Calculated properties

Task: estimate the PBEsol result for monoclinic TiWO5 (space group Pm) (ε_biax = -2% in the (001) plane).
Answer: electron effective mass m* 0.63 m₀

Q: What does r2SCAN give for rhombohedral B2CS (space group R3m) (external pressure of 4.5 GPa)?
A: The electron effective mass m* is 0.38 m₀.

Q: What does LAK give for trigonal PbMgSe2 (space group P3m1) (external pressure of 2 GPa)?
A: The electron effective mass m* is 0.47 m₀.

Task: estimate the GFN1-xTB (tight binding) result for rhombohedral WMoS4 (space group R3m) (+3% [1-100] uniaxial strain, lateral dimensions fixed) (remark: doubtful: it relaxed to a cell whose proportions differ from the given one's by over 8%).
Answer: electron effective mass m* 0.81 m₀

Q: What does GLLB-SC give for gahnite (ZnAl2O4) ((001) in-plane biaxial strain of +3%, no out-of-plane cell relaxation)?
A: The electron effective mass m* is 0.37 m₀.

Q: What does PBE give for cubic LuScAl2O6 (space group Fm-3m)?
A: The electron effective mass m* is 0.65 m₀.

Task: estimate the PBE+D3 result for GeCO4 (space group P21).
Answer: electron effective mass m* 0.61 m₀

Q: What does WC give for scheelite SrWO4 (space group I41/a)?
A: The electron effective mass m* is 2.67 m₀.

When Si3N4 (amorphous) is measured, the electron mass is 0.5 m_e (film, approximate value).
Q: What does r2SCAN give for willemite-II Si3N4 (external pressure of 15 GPa)?
A: The electron effective mass m* is 0.59 m₀.

Task: estimate the PBE+D3(BJ) result for orthorhombic WMo3S8 (space group Imm2) ([100], [001] shear strain component = +3.6%) (remark: doubtful).
Answer: electron effective mass m* 0.59 m₀

Task: estimate the PW91 result for orthorhombic LaFeLu2O6 (space group Amm2) (remark: doubtful).
Answer: electron effective mass m* 4.36 m₀

Task: estimate the PBE result for rhombohedral Cd4S3Se (space group R3m) (ε_biax = +1% in the (0001) plane).
Answer: electron effective mass m* 0.09 m₀

Task: estimate the PBEsol result for tetragonal Ba3ZrTi2O9 (space group P4mm) (external pressure of 15 GPa).
Answer: electron effective mass m* 0.59 m₀

Task: estimate the PBEsol result for rhombohedral MgZn4O5 (space group R3m) (ε_biax = -0.5% in the (0001) plane).
Answer: electron effective mass m* 0.18 m₀

Q: What does r2SCAN give for monoclinic HfZr2SiO8 (space group Cm) (remark: doubtful)?
A: The electron effective mass m* is 0.99 m₀.

Task: estimate the GLLB-SC result for PbHfO3 (space group Amm2) (+1.2% biaxial strain in the (100) plane).
Answer: electron effective mass m* 0.39 m₀